Calculated properties

With transition-state theory on rev-vdW-DF2//r2SCAN+rVV10, we obtain for the etch step (*Si)(*SiH)2SiI + I2(g) → (*Si)(*SiH)SiI2 + *SiHI (I2 breaking the Si-Si chain bond) on (110)-oriented silicon in which every top surface atom carries one H atom (1.25 nm² cell) (remark: r2SCAN+rVV10 missed its lab check on barriers; a lower path may exist) a log10 reaction rate (s⁻¹ per free site, from gas, 1 Torr, 25 °C) of -31.8, a log10 reaction rate (s⁻¹ per free site, from gas, 1 Torr, 250 °C) of -17.7, a log10 reaction rate (s⁻¹ per free site, from gas, 1 Torr, 600 °C) of -10.0, a base-10 logarithm of the first-order rate constant in s⁻¹ for reaction of the adsorbed reactant at 25 °C of -28.8, a base-10 logarithm of the first-order rate constant in s⁻¹ for reaction of the adsorbed reactant at 250 °C of -11.4 and a base-10 logarithm of the first-order rate constant in s⁻¹ for reaction of the adsorbed reactant at 600 °C of -2.1.